Calculations on hydrogen dissolved in Cu alloyed with 1000 ppm Ti at 170 °C under +1.5 GPa with PBE (remark: positive pressure is hydrostatic tension) yield an Em of 0.341 eV and a binding energy to the trap of 0.178 eV.
Calculations on hydrogen at 150 °C in palladium with 1000 vacancies per million lattice sites with PBE yield an Em of 0.251 eV and a binding energy to the trap of 0.150 eV.